DFT results

Crystal	Space group	Case	Theory	Remark	Result
B4Nb3	Immm	B 1s photoelectron line, reference: ZrB2, in space group 191	r2SCAN	-	binding energy relative to the Fermi level 188.22 eV; core-level ΔE_b 0.32 eV; core-level shift in the initial-state approximation 0.46 eV; screening contribution to the core-level shift -0.14 eV
B2 ruthenium monosilicide	-	Ru 3d5/2 photoelectron line	HSE06	The crystal has few states at the Fermi level, so the lifted electron may raise that level in the supercell, and the energy with it. In r2SCAN such crystals' lines lay up to 0.8 eV above those with the electron taken out	binding energy relative to the Fermi level 278.79 eV
NOTi2	P4/mmm	O 1s photoelectron line, reference: IrO2, in space group 136	r2SCAN	-	binding energy relative to the Fermi level 532.30 eV; core-level ΔE_b 2.30 eV; core-level shift in the initial-state approximation 1.84 eV; screening contribution to the core-level shift 0.46 eV
SrCa2Rh	Cmcm	Rh 3d core level, reference: rhodium, in space group 225	r2SCAN	-	binding energy relative to the Fermi level 306.14 eV; core-level ΔE_b -1.06 eV; core-level shift in the initial-state approximation -1.51 eV; screening contribution to the core-level shift 0.45 eV
Mn3Pd5	Cmmm	Pd 3d photoelectron line, reference: palladium, in space group 225	r2SCAN	-	binding energy relative to the Fermi level 335.80 eV; core-level ΔE_b 0.72 eV; core-level shift in the initial-state approximation 0.12 eV; screening contribution to the core-level shift 0.59 eV
Li2N5Ta3	C2/m	Li 1s photoelectron line, reference: lithium, in space group 229	r2SCAN	-	binding energy relative to the Fermi level 54.87 eV; core-level ΔE_b 0.17 eV; core-level shift in the initial-state approximation -1.18 eV; screening contribution to the core-level shift 1.34 eV
Ta2Si (ditantalum silicide)	I4/mcm	Si 2p photoelectron line, reference: silicon, in space group 227	r2SCAN	-	binding energy relative to the Fermi level 98.85 eV; core-level ΔE_b 0.06 eV; core-level shift in the initial-state approximation 0.13 eV; screening contribution to the core-level shift -0.07 eV
Ge2Hf3	P4/mbm	Ge 3d photoelectron line, reference: germanium, in space group 227	r2SCAN	-	binding energy relative to the Fermi level 28.28 eV; core-level ΔE_b -1.08 eV; core-level shift in the initial-state approximation -0.83 eV; screening contribution to the core-level shift -0.25 eV
GeSi3Ti2	Pmmn	Si 2p photoelectron line, reference: silicon, in space group 227	r2SCAN	-	binding energy relative to the Fermi level 99.24 eV; core-level ΔE_b 0.45 eV; core-level shift in the initial-state approximation 0.83 eV; screening contribution to the core-level shift -0.38 eV
Hf2InPt9	P4/mmm	Pt 4f photoelectron line, reference: platinum, in space group 225	r2SCAN	-	binding energy relative to the Fermi level 71.53 eV; core-level ΔE_b 0.46 eV; core-level shift in the initial-state approximation -0.03 eV; screening contribution to the core-level shift 0.49 eV
filled skutterudite P12Ru4Y	-	Y 3d photoelectron line, reference: yttrium, in space group 194	r2SCAN	-	binding energy relative to the Fermi level 157.24 eV; core-level ΔE_b 1.44 eV; core-level shift in the initial-state approximation 0.99 eV; screening contribution to the core-level shift 0.45 eV
MAX-phase CGaV2	-	C 1s photoelectron line, reference: graphite, in space group 194	r2SCAN	-	binding energy relative to the Fermi level 282.55 eV; core-level ΔE_b -1.85 eV; core-level shift in the initial-state approximation -0.71 eV; screening contribution to the core-level shift -1.15 eV
Ca6In2O	Fm-3m	In 3d photoelectron line, reference: indium, in space group 139	r2SCAN	-	binding energy relative to the Fermi level 442.80 eV; core-level ΔE_b -1.10 eV; core-level shift in the initial-state approximation -0.90 eV; screening contribution to the core-level shift -0.20 eV
L12 LaPd3	Pm-3m	Pd 3d5/2 photoelectron line	HSE06	-	binding energy relative to the Fermi level 333.67 eV
Y6Ru5Rh	Cmmm	Rh 3d core level, reference: rhodium, in space group 225	r2SCAN	-	binding energy relative to the Fermi level 306.52 eV; core-level ΔE_b -0.68 eV; core-level shift in the initial-state approximation -1.04 eV; screening contribution to the core-level shift 0.35 eV
AlN8Ta7	Fm-3m	Ta 4f photoelectron line, reference: tantalum, in space group 229	r2SCAN	-	binding energy relative to the Fermi level 23.85 eV; core-level ΔE_b 2.25 eV; core-level shift in the initial-state approximation 2.33 eV; screening contribution to the core-level shift -0.08 eV